First-principles data

a search for surface states (r2SCAN) run on BaIr₂S₄ [#11] finished: calculated reach of filled surface states into the gap = 0.00 eV
a search for surface states (r2SCAN) run on Ba₂GeO₁₈Si₇ [#1] finished: calculated reach of filled surface states into the gap = 0.35 eV
a search for surface states (r2SCAN) run on melilite-type Ba₂MgO₇Si₂ (remark: may differ on a face or cut of like energy) finished: calculated reach of filled surface states into the gap = 0.13 eV
a search for surface states (r2SCAN) run on O₉Si₄Sr [#5] finished: calculated reach of filled surface states into the gap = 0.15 eV